Computed values

Q: What does rev-vdW-DF2 give for the band of the N-C stretch of CH3 bonded to N (mixed with the N-C stretch of CH2 bonded to C and N; the higher in wavenumber of 2 such; one mode per cell) at the reacting site after the step O-H* + Hf(NEtMe)4 → O-Hf(NEtMe)3* + HNEtMe on α-cristobalite SiO₂(101) surface with 4.9 single silanol groups per nm² (slab model with a cell area of 1.6 nm²) (remark: the product may have lower forms)?
A: The d_avg of the bonds involved in the stretching mode is 1.455 Å.

Task: estimate the r2SCAN+rVV10 result for the band of the symmetric Ru-C stretch of CH2 bonded to C and three Ru (mixed with the skeletal bend at Ru bonded to C and 9 Ru; 2 modes per cell) at the reacting site after the step ZnEt* → Zn* + Et* (earlier: ZnEt2 dissociates at its bond to Et) on pristine Ru(0001) (slab model with a cell area of 1.0 nm²) (remark: the product may have lower forms).
Answer: d_avg of the bonds involved in the stretching mode 2.209 Å, longitudinal interatomic force constant (Cartesian IFC) of the bond 3.1 eV/Å² and weight of the assigned motion in the band 56 %

Task: estimate the rev-vdW-DF2 result for the band of the symmetric N-H stretch of NH2 bonded to Ge (one mode per cell) at the reacting site after the step NH3(g) → NH2* + H* (at neighbouring atoms of two dimers in one row (bare Ge and bare Ge)) on silicon (001) (clean, 2x1 reconstruction) (slab model with a cell area of 2.4 nm²) (remark: the product may have lower forms).
Answer: d_avg of the bonds involved in the stretching mode 1.026 Å

Q: What does rev-vdW-DF2 give for the band of the C-C stretch of CH bonded to two C and Cu (mixed with the C-C stretch of CH bonded to two C; the lower in wavenumber of 2 such; one mode per cell) at the reacting site after the step RuCp2 → Ru(C5H5)* + C5H5* on pristine Cu(111) (slab model with a cell area of 0.9 nm²) (remark: the product may have lower forms)?
A: The d_avg of the bonds involved in the stretching mode is 1.433 Å.

Q: What does r2SCAN+rVV10 give for the band of the antisymmetric N-H stretch of NH2 bonded to Si (the lower in wavenumber of 2 such; one mode per cell) at the reacting site before the step N-H* + SiMe3(NMe2) → N-SiMe3* + HNMe2 on amorphous Si₃N₄ with 4.3 NH₂/nm² and 4.3 NH/nm² (slab model with a cell area of 1.2 nm²) (remark: one small patch, and a learned potential made the glass)?
A: The d_avg of the bonds involved in the stretching mode is 1.015 Å and the longitudinal interatomic force constant (Cartesian IFC) of the bond is 40.8 eV/Å².

Task: estimate the r2SCAN+rVV10 result for the band of the Ge-H stretch of GeH bonded to three Si (one mode per cell) at the reacting site before the step Si-H* + Hf(NEtMe)4 → Si-Hf(NEtMe)3* + HNEtMe on H-passivated Si₀.₅Ge₀.₅(100)-2×1 surface with one H atom per dimer atom (slab model with a cell area of 1.2 nm²) (remark: one random arrangement of the alloy).
Answer: d_avg of the bonds involved in the stretching mode 1.539 Å and longitudinal interatomic force constant (Cartesian IFC) of the bond 15.0 eV/Å²

Task: estimate the DFT (PBEsol) result for the band of the symmetric Ru-C stretch of CH bonded to two C and Ru (one mode per cell) at the reacting site after the step RuCp2 → Ru(C5H5)* + C5H5* on pristine Al(111) (slab model with a cell area of 1.1 nm²) (remark: the product may have lower forms).
Answer: d_avg of the bonds involved in the stretching mode 2.233 Å

Q: What does r2SCAN+rVV10 give for the band of the Hf-Cl stretch of Cl bonded to Hf (one mode per cell) at the reacting site after the step HfCl4 → HfCl3* + Cl* on clean (110) facet of rutile SnO₂ (slab model with a cell area of 1.3 nm²) (remark: the product may have lower forms)?
A: The d_avg of the bonds involved in the stretching mode is 2.303 Å and the longitudinal interatomic force constant (Cartesian IFC) of the bond is 15.9 eV/Å².

Task: estimate the r2SCAN+rVV10 result for the band of the Al-Cl stretch of Cl bonded to Al (one mode per cell) at the reacting site after the step O-AlCl2* + H2O → O-AlCl(OH)* + HCl (earlier: AlCl3 monomer binds at O-H and loses Cl as HCl) on amorphous InGaZnO₄ with 6.9 OH/nm² (slab model with a cell area of 1.2 nm²) (remark: one small patch, and a learned potential made the glass; the product may have lower forms).
Answer: d_avg of the bonds involved in the stretching mode 2.109 Å

Q: What does rev-vdW-DF2 give for the band of the antisymmetric Ti-O stretch of OH bonded to three Ti (8 modes per cell) on TiN(111) surface with a complete O layer in place of the next N layer and H on a third of the O atoms (slab model with a cell area of 0.9 nm²) (remark: an idealized termination)?
A: The d_avg of the bonds involved in the stretching mode is 2.133 Å.

Q: What does DFT (PBEsol) give for the band of the symmetric C-H stretch of CH3 bonded to N (5 modes per cell) at the reacting site after the step Hf(NMe2)4 → Hf(NMe2)3* + NMe2* on clean p(2×2)-reconstructed Ge(100) surface with asymmetric dimers (slab model with a cell area of 1.3 nm²) (remark: another conformer than in r2SCAN+rVV10; the product may have lower forms)?
A: The d_avg of the bonds involved in the stretching mode is 1.111 Å.

Task: estimate the r2SCAN+rVV10 result for the band of the Al-O stretch of O bonded to three Al and Hf (mixed with the Al-O stretch of OH bonded to Al; one mode per cell) at the reacting site after the step O-H* + HfCl4 → O-HfCl3* + HCl on hydroxylated α-Al₂O₃(1-102) with terminal and bridging OH densities of 4.1 and 4.1 nm⁻² (slab model with a cell area of 1.2 nm²) (remark: the product may have lower forms).
Answer: d_avg of the bonds involved in the stretching mode 1.878 Å and longitudinal interatomic force constant (Cartesian IFC) of the bond 5.1 eV/Å²